Pt3Au2 (space group P-3m1) by SevenNet-l3i5 (machine-learned potential) -> lowest optical phonon at the zone centre (negative if imaginary) 22.44 cm⁻¹
trigonal CaIrPtO6 (calcium iridium platinum oxide) (space group P312, trigonal) by SCAN+rVV10 -> formation energy -1.38 eV per atom
monoclinic BaSrTiSe4 (barium strontium titanium selenide) (space group P21/m, monoclinic) by r²SCAN -> highest zone-centre vibration of the computed cell 374.1 cm⁻¹
triclinic KAuSe2O8 (space group P-1, triclinic) by WC (remark: doubtful: it includes the strain energy of another functional's geometry) -> formation energy -0.69 eV per atom
monoclinic La-Y-Ni compound LaY3Ni4 (space group Cm, monoclinic) by LDA -> density of states within about 0.4 eV of the Fermi level 0.783 states/eV per atom
ZrSnPt3Se10 (space group P3m1), at 6 GPa by r2SCAN+D3(BJ) -> change in volume -10.57 %
tetragonal Mo3HfCN3 (space group P4mm, tetragonal) by r2SCAN+SOC -> density of states within about 0.2 eV of the Fermi level 0.589 states/eV per atom
BaAu2B2 (space group I4/mmm) by PBEsol -> formation energy 0.24 eV per atom
rhombohedral Al2In3P4Sb (space group R3m, rhombohedral) by SCAN+rVV10 -> formation energy -0.35 eV per atom
tetragonal Cs2NaAlBrF5 (space group I4mm, tetragonal) by r²SCAN -> volume 20.5 Å³ per atom
trigonal Cs3F2Cl (space group P-3m1, trigonal) by r2SCAN+SOC -> electron effective mass 0.43 electron masses
tetragonal Ta-W-Ru compound Ta4WRu3 (space group I4/mmm, tetragonal) by PBEsol -> volume 15.7 Å³ per atom
orthorhombic Sc2ZrZnCu2Al3 (space group Amm2, orthorhombic) by HSE06 -> density of states within about 0.2 eV of the Fermi level 0.444 states/eV per atom
WMoSi2 (space group P4mm) by PBEsol -> phonon-limited resistivity at 300 K 19.2 μΩ cm
Ta3Al5 (space group Pmmm) by HSE06 (remark: doubtful: it includes the strain energy of another functional's geometry) -> formation energy -0.28 eV per atom
rhombohedral V2Zn2C (vanadium zinc carbide) (space group R-3m, rhombohedral) by PBEsol -> formation energy -0.30 eV per atom
cubic Sn6SiO8 (space group F-43m, cubic) by MACE-MPA-0 (machine-learned potential) -> lowest optical phonon at the zone centre (negative if imaginary) -46.47 cm⁻¹
Zr2CuAl (space group Pmmm) by PBEsol -> lowest optical phonon at the zone centre (negative if imaginary) 125.8 cm⁻¹
rhombohedral CaLaTi2O6 (calcium lanthanum titanium oxide) (space group R32, rhombohedral) by HSE12s+SOC -> density of states within about 0.2 eV of the Fermi level 0.244 states/eV per atom
tetragonal Rb2MgI2Cl2 (space group I4/mmm, tetragonal) by MACE-MPA-0 (machine-learned potential) -> elastic constant C44 4.12 GPa, highest zone-centre vibration of the computed cell 322.1 cm⁻¹, Poisson's ratio (Hill average) 0.317, longitudinal speed of sound in a polycrystal 2.592 km/s, transverse speed of sound in a polycrystal 1.343 km/s, elastic Debye temperature 128.9 K
ZnCd3O2S2 (space group C2) by PBEsol -> formation energy -0.87 eV per atom
L12 PtPd3 (space group Pm-3m), -3% biaxial strain in the (001) plane by SCAN -> volume 14.5 Å³ per atom
trigonal Al2B4As3Sb3 (space group P3m1, trigonal) by PET-MAD-S 1.6 (machine-learned potential) (remark: without LO-TO splitting) -> highest zone-center phonon 647 cm⁻¹
rhombohedral Bi2Se3 (space group R-3m, rhombohedral), +2.4% [11-20] uniaxial strain, lateral dimensions fixed by LDA -> lowest optical phonon at the zone centre (negative if imaginary) 42.91 cm⁻¹